harmonic transition-state theory on optB88-vdW//rev-vdW-DF2 run on conversion of surface-bound cyclo[CCH(O)CH2CH2CCHCHCH] to cyclo[C(O)CCHCHCHCCH2CH2] by O adatoms, with OH* as co-product, on Rh(211) (remark: the same calculation in rev-vdW-DF2 missed its lab check on barriers) finished: lg(kf/s⁻¹) at 200 °C, site-normalised, unit coverages = 1.0, lg(kf/s⁻¹) at 300 °C, site-normalised, unit coverages = 3.1, lg(kf/s⁻¹) at 400 °C, site-normalised, unit coverages = 4.6, log10 of the backward rate constant in site⁻¹ s⁻¹ at 300 °C and unit coverages = -0.8
harmonic transition-state theory on r2SCAN+rVV10//rev-vdW-DF2 run on HCOOH(ad) → HCOO(ad) + H(ad) on EtCp/Ru(0001) (EtCp precoverage 1.9 × 10¹⁴ cm⁻²), lateral cell area: 1.59 nm² (remark: the same calculation in rev-vdW-DF2 missed its lab check on clean surfaces' barriers) finished: 200 °C forward rate constant, log10(k/s⁻¹) = 13.0, 300 °C forward rate constant, log10(k/s⁻¹) = 13.1, 400 °C forward rate constant, log10(k/s⁻¹) = 13.1, log10 of the backward rate constant in site⁻¹ s⁻¹ at 300 °C and unit coverages = -0.2
harmonic transition-state theory on r2SCAN+rVV10//rev-vdW-DF2 run on the reaction Mo(CH2CHCH2)Cp(CO)2* → MoCp(CO)2* + CH2CHCH2* on Mo(110) precovered with 1.1 (Cp) per nm², 1.75 nm² cell (remark: the same calculation in rev-vdW-DF2 missed its lab check on clean surfaces' barriers; it may split as it lands; the saddle has no imaginary mode on a rigid slab; may be too fast, as any rise to the separated fragments isn't counted) finished: 200 °C forward rate constant, log10(k/s⁻¹) = 11.3, 300 °C forward rate constant, log10(k/s⁻¹) = 11.6, 400 °C forward rate constant, log10(k/s⁻¹) = 11.7
harmonic transition-state theory on optB88-vdW//rev-vdW-DF2 run on reaction Ir(acac)(CO)2* + O* → Ir(acac)(CO)* + CO2* on Ir(111), acac: acetylacetonate (remark: the same calculation in rev-vdW-DF2 missed its lab check on barriers; the saddle is only one stage's, and another may be higher; DFT didn't follow the whole path) finished: lg(kf/s⁻¹) at 200 °C, site-normalised, unit coverages = -4.4, lg(kf/s⁻¹) at 300 °C, site-normalised, unit coverages = -1.6, lg(kf/s⁻¹) at 400 °C, site-normalised, unit coverages = 0.4, log10 of the backward rate constant in site⁻¹ s⁻¹ at 300 °C and unit coverages = 1.9